Simulation summary

The vacancy–silicon complex (VO–SiHf) in baddeleyite-type HfO2 (q = +2, 3-fold and 4-fold coordinated O sites, host O–Hf bond lengths 2.04–2.14 Å and 2.14–2.25 Å, respectively) was studied in DFT (r2SCAN), where its atoms-in-molecules (AIM) charge of one hafnium atom 2.9 Å from the defect's center equals 2.63 e, its atoms-in-molecules (AIM) charge of one oxygen atom 2.9 Å from the defect's center equals -1.32 e, its atoms-in-molecules (AIM) charge of one oxygen atom 3.0 Å from the defect's center equals -1.36 e, its atoms-in-molecules (AIM) charge of one oxygen atom 3.1 Å from the defect's center equals -1.36 e, its atoms-in-molecules (AIM) charge of one hafnium atom 3.2 Å from the defect's center equals 2.63 e and its atoms-in-molecules (AIM) charge of one hafnium atom 3.4 Å from the defect's center equals 2.61 e.